| compound | symmetry | system | functional | remark | result |
|---|---|---|---|---|---|
| (101̄0) Bi₂SbTe surface | R3̄m | 6.6 Å slab | DFT-PBEsol | - | DOS near E_F (about ±0.2 eV) 0.600 states/eV per atom |
| (001) Ce₂Ni₂Sn surface | Immm | 3.9 Å slab | PBEsol+SOC | - | DOS near E_F (about ±0.2 eV) 3.044 states/eV per atom; largest local spin magnetic moment μ_spin 0.926 μ_B; magnitude of the largest atomic orbital magnetic moment 0.540 μ_B |
| (112̄0) Sr₂NiCu surface | R3m | 4.2 Å slab | DFT-r2SCAN | - | DOS near E_F (about ±0.2 eV) 0.757 states/eV per atom |
| (110) Ti₄TaAl₅ surface | P4/mmm | 7.9 Å slab | DFT-PBEsol | - | DOS near E_F (about ±0.2 eV) 0.936 states/eV per atom |
| (100) BaAl₂Ge₂ surface | I4/mmm | 6.4 Å slab | DFT-r2SCAN | doubtful | DOS near E_F (about ±0.2 eV) 0.419 states/eV per atom |
| (0001) Y₂Pd₆B surface | R3̄m | 9.3 Å slab | HSE12s | - | DOS near E_F (about ±0.2 eV) 0.402 states/eV per atom |
| YTi2Ru3 | P4/mmm | (110) surface, 8.8 Å film | MS-PBEl | doubtful | DOS near E_F (about ±0.2 eV) 0.861 states/eV per atom |
| (110) quaternary Heusler MnRhCoSn surface | - | 6.4 Å slab | DFT-r2SCAN | - | DOS near E_F (about ±0.2 eV) 0.514 states/eV per atom; DOS spin polarization near E_F 5.52 %; largest local spin magnetic moment μ_spin 4.099 μ_B |
| Y2ScAg | P4/mmm | (110) surface, 7.4 Å film | r2SCAN+rVV10 | - | DOS near E_F (about ±0.2 eV) 1.380 states/eV per atom |
| MgScHfFe | P4mm | - | mTASK | - | DOS near E_F (about ±0.2 eV) 0.573 states/eV per atom; average Fermi velocity 4.244 10⁵ m/s |
| (112̄0) Bi₂AsS surface | R3̄m | 8.0 Å slab | HSE12s+SOC | - | DOS near E_F (about ±0.2 eV) 0.378 states/eV per atom |
| Cu₂PS₄ | I4̄2m | - | r2SCAN+D3(BJ) | - | DOS near E_F (about ±0.2 eV) 0.889 states/eV per atom |